Simulation summary

* AlN, Sc_Al–Be_Al pair, charge +1, spin 1, about C1 symmetry, nucleus: Al with 4 N at 1.87 to 1.89 Å, 1.89 Å from the atom with the most spin: PBEsol on HSE06 geometries (remark: not a gapped ground state in this method; the isotropic part lacks core polarization) a_iso(²⁷Al) -10.8 MHz, axial part b of the aluminum-27 hyperfine interaction (A∥ = A_iso + 2b) 0.41 MHz
* alpha-Al2O3 (R-3c, no. 167), N_O–Cl_O pair, charge +1, spin 1/2, about C1 symmetry, nucleus: Al with 5 O at 1.85 to 2.00 Å and 1 N at 1.91 Å, 1.91 Å from the atom with the most spin: PBEsol on HSE06 geometries (remark: the isotropic part lacks core polarization) a_iso(²⁷Al) -20.4 MHz, axial part b of the aluminum-27 hyperfine interaction (A∥ = A_iso + 2b) 1.66 MHz